DFT results

Ti₃Se (Cmcm, No. 63) by r2SCAN => mean phonon frequency ⟨ω⟩ for Ti atoms 218 cm⁻¹, mean phonon frequency ⟨ω⟩ for Se atoms 195 cm⁻¹
CuInGa₄Se₈ (P-42m, No. 111) by r2SCAN => temperature coefficient of the conduction band edge at 300 K (fixed lattice) -0.23 meV/K, conduction band edge shift due to zero-point motion in a fixed cell -29 meV, conduction band edge shift at 300 K (fixed lattice) -81 meV
Au₂S (Pn-3m, No. 224) by r2SCAN => effective LO phonon energy ħω_LO 12 meV
Cd₂P₃Cl (C2/c, No. 15) by HSE06 with spin–orbit coupling => thermopower of the undoped material at 900 K assuming DOS-proportional scattering -737 μV/K
BaCaGe (P4/nmm, No. 129), temp. 300 K by r2SCAN => median free path ℓ of the phonons that carry heat 5.1 nm, median group velocity vg of the heat carriers 1.8 km s⁻¹, median heat-carrier lifetime 3.7 ps
Sn₄GeSe₅ (I4, No. 79) by HSE06 with spin–orbit coupling => thermopower of the undoped material at 300 K assuming DOS-proportional scattering 13 μV/K, thermopower of the undoped material at 600 K assuming DOS-proportional scattering -21 μV/K, thermopower of the undoped material at 900 K assuming DOS-proportional scattering -26 μV/K
Y3NiAl3Ge2 (P-62m) by r2SCAN => temperature coefficient of resistance (TCR) at 300 K 0.37 % per K, electrical resistivity at 77 K 5.9 μΩ cm, 8 nm wire resistivity at 300 K along the best of three axes 61 μΩ cm, current-weighted average electron MFP ⟨ℓ⟩ at 300 K 5.8 nm, τ_Drude (300 K) 10 fs, electronic thermal conductivity from the Wiedemann–Franz law at 300 K 16 W/(m·K)
Sr₂CaBiN (P4/mmm, No. 123), temp. 600 K by r2SCAN+rVV10 => frequency below which phonons contribute 50% of κL in 100 nm grains 86 cm⁻¹, frequency below which phonons contribute 90% of κL in 100 nm grains 317 cm⁻¹
Ca3IrO6 (R-3) by r2SCAN => root-mean-square displacement of calcium along the c axis at 298 K 0.084 Å, root mean square atomic displacement (Ca, ⊥ c, 298 K) 0.076 Å, root-mean-square displacement of iridium along the c axis at 298 K 0.063 Å, root mean square atomic displacement (Ir, ⊥ c, 298 K) 0.058 Å, root-mean-square displacement of oxygen along the c axis at 298 K 0.088 Å, root mean square atomic displacement (O, ⊥ c, 298 K) 0.082 Å
Cu₂ZrTeSe₂ (C2/m, No. 12), mobile holes (h⁺) by HSE06 with spin–orbit coupling => thermoelectric power at 600 K and a carrier density of 1e+18 cm⁻³ 472 μV/K, thermoelectric power at 600 K and a carrier density of 1e+19 cm⁻³ 294 μV/K, thermoelectric power at 600 K and a carrier density of 1e+20 cm⁻³ 109 μV/K
monoclinic AlNbO₄, conduction electrons by HSE06 with spin–orbit coupling => thermoelectric power at 900 K and a carrier density of 1e+18 cm⁻³ -751 μV/K, thermoelectric power at 900 K and a carrier density of 1e+19 cm⁻³ -553 μV/K, thermoelectric power at 900 K and a carrier density of 1e+20 cm⁻³ -355 μV/K, thermoelectric power at 900 K and a carrier density of 1e+21 cm⁻³ -168 μV/K
Tl₂WCl₆ (I4/mmm, No. 139) by r2SCAN+U+rVV10 and HSE06 (remark: has imaginary modes) => electronic contribution to the dielectric constant 3.96, index of refraction 1.99, birefringence Δn 0.046, optical reflectivity at photon energies below Eg 0.110, electronic contribution to the polarizability 27.9 Å³ per formula unit, frequency of the highest polar LO mode 340 cm⁻¹
Gd₂W₂O₉ (P-1, No. 2) by r2SCAN and HSE06 => wavenumber of the most intense infrared band 764 cm⁻¹, infrared intensity IIR of the strongest IR-active phonon 1144 km/mol, total IR intensity 13573 km/mol, frequency of the highest polar LO mode 938 cm⁻¹
FeAsP (P2₁/c, No. 14), conduction electrons by r2SCAN with spin–orbit coupling (remark: The undoped crystal's own electrons and holes change the coefficient by 10 μV/K or more up to 10¹⁹ per cm³ at 600 K and up to 10²⁰ at 900 K, and the second set's often at heavier doping and lower temperature too. Those values hang on the gap, and on giving electrons and holes the same relaxation time. r2SCAN usually makes a gap too narrow) => thermoelectric power at 900 K and a carrier density of 1e+18 cm⁻³ -168 μV/K, thermoelectric power at 900 K and a carrier density of 1e+19 cm⁻³ -209 μV/K, thermoelectric power at 900 K and a carrier density of 1e+20 cm⁻³ -320 μV/K, thermoelectric power at 900 K and a carrier density of 1e+21 cm⁻³ -176 μV/K
Er₂SiO₄S (Cmce, No. 64) by r2SCAN => root-mean-square displacement of erbium atoms along a at 298 K 0.070 Å, rms displacement of Er along the b axis at 298 K 0.069 Å, root-mean-square displacement of erbium along the c axis at 298 K 0.062 Å, root-mean-square displacement of silicon atoms along a at 298 K 0.061 Å, rms displacement of Si along the b axis at 298 K 0.058 Å, root-mean-square displacement of silicon along the c axis at 298 K 0.060 Å
hexagonal Rb₃Sb by HSE06 with spin–orbit coupling => σ/τ (undoped, 600 K) 0.048 ×10¹⁸ per Ω m s, σ/τ (undoped, 900 K) 0.51 ×10¹⁸ per Ω m s